Computed values

We ran HSE06+D3(BJ) on a sheet of HfTaS2Se2 (Cm, no. 8) (number of layers: 1) (remark: doubtful) and found that its work function is 4.91 eV. When the MoPd2 (0001) surface (R-3m, no. 166) (thickness t = 6.7 Å) is calculated with rVV10, the work function is 4.54 eV. We ran HSE06 on the BaLa2Zn3 (101) surface (P4/mmm, no. 123) (thickness t = 14.3 Å) and found that its work function is 2.69 eV. When the La2PtAl (11-20) surface (R3m, no. 160) (thickness t = 9.1 Å) is calculated with HSE12, the work function is 3.32 eV. We ran HSE06 on the Sc6IrAs2 (10-10) surface (P-62m, no. 189) (thickness t = 19.0 Å) and found that its work function is 2.97 eV. When the Zr2Sn (001) surface (Pnma, no. 62) (thickness t = 18.2 Å) is calculated with r²SCAN+SOC, the work function is 3.24 eV. When the Ag2CuSnSe4 (100) surface (I-42m, no. 121) (thickness t = 14.2 Å) is calculated with LDA, the work function is 5.11 eV. When the InAlBP3 (010) surface (Imm2, no. 44) (thickness t = 5.5 Å) is calculated with LDA (remark: doubtful), the work function is 4.96 eV. We ran HSE06 on the LaAg4Al2 (100) surface (I4/mmm, no. 139) (thickness t = 10.4 Å) and found that its work function is 3.69 eV. When the (110) surface of TiNi2Ga (P4/mmm) (6.4 Å film) is calculated with PBEsol, the work function is 4.48 eV. When the (100) surface of Pt4Pd3 (Immm) (4.1 Å film) is calculated with HSE06, the work function is 4.84 eV. When the Ru4Ir (10-11) surface (R-3m, no. 166) (thickness t = 6.9 Å) is calculated with LDA, the work function is 4.81 eV. We ran LDA on the IrB3 (11-20) surface (P63/mmc, no. 194) (thickness t = 7.3 Å) and found that its work function is 5.60 eV. When the (11-20) surface of Ba2RhNi2 (R-3m) (8.5 Å film) is calculated with HISS, the work function is 2.21 eV. When the Zr2FeIn (110) surface (P4/mmm, no. 123) (thickness t = 4.4 Å) is calculated with r2SCAN (remark: doubtful), the work function is 3.98 eV. We ran r2SCAN on the (010) surface of NaO3 (Imm2) (16.2 Å film) and found that its work function is 5.52 eV. When the (001) surface of MgAgF4 (P21/c) (5.4 Å film) is calculated with r2SCAN, the work function is 7.11 eV. When the Pd2Au2Bi (100) surface (P4/mbm, no. 127) (thickness t = 3.6 Å) is calculated with HSE06, the work function is 4.78 eV. When the (010) surface of Zr2PtGe (P21/m) (5.9 Å film) is calculated with r²SCAN+SOC, the work function is 3.66 eV. When the CaLaInGa (110) surface (F-43m, no. 216) (thickness t = 8.0 Å) is calculated with vdW-DF (remark: doubtful: the cell's symmetry or starting geometry may have kept it from a lower structure), the work function is 2.94 eV. We ran PBEsol on the PtAg3 (311) surface (Pm-3m, no. 221) (thickness t = 4.8 Å) and found that its work function is 4.62 eV. We ran PBEsol on the (100) surface of ZrNi5B2 (Immm) (6.7 Å film) and found that its work function is 4.54 eV. We ran r2SCAN on the CaF2-type PtAl2 (311) surface (thickness t = 14.2 Å) and found that its work function is 4.41 eV. When a (010) film of ScZrZn3 (thickness t ≈ 13 Å (ordered-cell indices), Er substitution at the outermost Sc sites) is calculated with PBEsol, the work function is 2.68 eV.